compound	case	theory	remark	result
bare NiAl (110) substrate	Cl atom (bonded to B, and to Al of the surface; one of 2 alike) of intact adsorbed BCl3, at a coverage of 1.08/nm²	PBEsol ΔSCF on r2SCAN+rVV10 geometries	its lab check passed, but had no case like this	core-level Cl 2p3/2 binding energy (from the Fermi level, calibrated to one measured line) 199.10 eV
amorphous InGaZnO4	In atom (bonded to 5 O; 3.82 Å from the defect) at interstitial H (charge -1; as a hydroxyl; nearest metals Zn at 2.2 Å, Ga at 2.4 Å, Ga at 2.6 Å, In at 2.7 Å and Ga at 3.1 Å)	r2SCAN meta-GGA	not checked against measurements; a learned potential made the glass; the structure isn't a minimum in HSE06; metals trap two of the electrons, and in HSE06 such forms are almost never as stable as charge +1; includes a lasting rearrangement of the glass; without the cell's charged background, about 0.2 eV higher per unit of positive charge; with the core hole its sign may differ	initial-state In 1s binding-energy shift (relative to its element's mean in the defect-free film) 0.03 eV; initial-state In 1s binding-energy shift (relative to the same atom without the defect) -0.08 eV
aqueous C3H7NO2	singlet, protonated at amine N; ligand, in any protonation state: β-alaninate	B3LYP-D4/C-PCM with no outer waters	-	highest harmonic wavenumber 3517 cm-1
Ta(NH3)Cl* isomerization to Ta(HCl)(NH2)* on ε-TaN(10-11) (N termination)	-	harmonic transition-state theory on optB88-vdW//rev-vdW-DF2	the same calculation in rev-vdW-DF2 missed its lab check on barriers; only an estimate, as no saddle converged	log10 of the forward rate constant in s⁻¹ (200 °C) -3.3; log10 of the forward rate constant in s⁻¹ (300 °C) -0.5; log10 of the forward rate constant in s⁻¹ (400 °C) 1.4; log10 of the backward rate constant in s⁻¹ (300 °C) 12.3
bare Cu2O(111)	ordered monolayer of the carboxylic acid C7H5F9O2 (R-COOH → RCOO* + H*, R = 1H,1H,2H,2H-perfluorohexyl, H* on a surface anion)	optB88-vdW on rev-vdW-DF2 geometries	this kind of calculation missed its lab check; a non-stoichiometric surface may be more stable; at one density or more, protons moved, so the layer isn't quite the equation's product; at one density or more, includes a rearrangement of the surface	packing density with the lowest energy per molecule (out of 1.61, 2.15 and 3.23) 1.61 molecules/nm²
MoO2Cl2 on hydroxylated m-HfO2 (-111) with 2.3 on-top OH, 2.3 bridging OH and 2.3 co-adsorbed H2O molecules per nm²	adsorbed without dissociation, 0.76/nm²	r2SCAN+rVV10	a bond of the surface opens	shortest bond from adsorbate Mo to surface O 2.01 Å; shortest bond from adsorbate O to surface Hf 2.19 Å; shortest hydrogen bond (O-H···Cl, from the surface's H to the acceptor) 2.05 Å; largest change in Mo-Cl bond length on adsorption 0.297 Å; largest change in Mo-O bond length on adsorption 0.093 Å
amorphous In-Ga-Zn oxide (In:Ga:Zn = 2:1:2)	O atom (neighbours Ga at 1.84 Å (which has 4 O), Zn at 1.98 Å (4 O), Zn at 2.05 Å (3 O), Zn at 2.08 Å (4 O); 2.99 Å from the defect) at an O vacancy holding two H (charge 0; as two H on metals; the missing O was bonded to 1 In, 1 Ga and 2 Zn; nearest metals Zn at 2.0 Å, Zn at 2.0 Å, Ga at 2.5 Å, In at 2.8 Å and Zn at 3.1 Å)	r2SCAN meta-GGA	not checked against measurements; a learned potential made the glass; includes a lasting rearrangement of the glass; with the core hole its sign may differ	initial-state O 1s binding-energy shift (relative to its element's mean in the defect-free film) 0.70 eV; initial-state O 1s binding-energy shift (relative to the same atom without the defect) 0.47 eV
Si(111) with each topmost Si atom capped by a single OH group	band of the O-H stretch of OH bonded to Si (9 modes per cell), lateral cell size 1.2 nm²	DFT (PBEsol)	an idealized termination	mean length of the stretching bonds 0.975 Å
gaseous NbO2Cl	name: chlorodioxoniobium	binary-encounter-Bethe (BEB) theory on Hartree-Fock orbitals with an ωB97M-V threshold	not checked against measurements; Hartree-Fock's electronic state may differ from DFT's	electron-impact ionization rate coefficient (Maxwellian electrons, kT = 2 eV) 1.4e-16 m³/s; electron-impact ionization rate coefficient (Maxwellian electrons, kT = 3 eV) 1.4e-15 m³/s; electron-impact ionization rate coefficient (Maxwellian electrons, kT = 5 eV) 1.1e-14 m³/s; electron-impact ionization rate coefficient (Maxwellian electrons, kT = 10 eV) 6.1e-14 m³/s
wurtzite Ga0.75Sc0.25N with 4.17% Lu on the cation sublattice	unstressed, disorder represented by a single Ga34Sc12Lu2N48 quasirandom cell	HSE06 hybrid DFT	not checked against measurements	longitudinal sound speed along c at open circuit 7.04 km/s
In-Ga-Zn oxide (amorphous, 2:1:1 metal atomic ratio)	36 In atoms, non-defective cell, melt-quench realization 7	HSE06 on r2SCAN geometries	such values missed their lab check, which had only other elements; a learned potential made the glass	mean size of the quadrupole coupling C_Q of ¹¹⁵In (over all) 194 MHz; mean size of the quadrupole coupling C_Q of ¹¹⁵In (over the 3 bonded to 4 O) 288 MHz; mean size of the quadrupole coupling C_Q of ¹¹⁵In (over the 17 bonded to 5 O) 181 MHz; mean size of the quadrupole coupling C_Q of ¹¹⁵In (over the 16 bonded to 6 O) 191 MHz
rutile TiO2/SiO2 (101) superlattice	fully relaxed P21/c cell, repeat of 2 + 2 cation layers	DFT (PBEsol)	not checked against measurements	theoretical band gap 1.90 eV
the gas-phase dissociative ionization e⁻ + SiH2(py) → SiH2⁺ + pyridine + 2 e⁻	py: pyridine	PBE0-D3(BJ)//ωB97X-D3(BJ)	not checked against measurements	thermochemical threshold energy at 0 K 10.38 eV
ligand-exchange equilibrium [MoO2(OH)2(H2O)] + C2H6O2 ⇌ [MoO2(C2H5O2)(OH)(H2O)] + H2O in water	ligand, in any protonation state: ethylene glycol	ωB97M-V/SMD//B3LYP-D4 with no outer waters	not checked against measurements, and ωB97M-V/SMD's mean absolute error on binding constants is 8.1 log units	log10 of the equilibrium constant at 25 °C 1.5; standard Gibbs energy of reaction at 25 °C -8.7 kJ/mol
first transition state (TS1) for NH2O⁻ attack on Si(OH)2F-OSiH3 (a cluster representing SiO2) leading to Si–O bond rupture in water	3 further explicit waters, etchant at 1 mol/L, associative path; at this point: Si-O forms	ωB97M-V/SMD//B3LYP-D4	-	Si-O Wiberg bond order (bond to the leaving group) 0.69; intrinsic atomic orbital charge on the central Si 1.93 e; intrinsic atomic orbital charge on the leaving O -1.02 e; Si-O Wiberg bond order (forming bond) 0.22
amorphous Ta2O5 with 4.7 OH per nm²	reaction O-H* + MoO2Br2 → O-MoO2Br* + HBr, 1.27 nm² cell	optB88-vdW//r2SCAN+rVV10	not checked against measurements; one patch of a glass that a learned potential made; the product isn't quite the equation's; the slab has a lower form	reaction energy (from the separated reactants to the adsorbed products) -1.15 eV; reaction energy (from the separated reactants to the separated products) -0.93 eV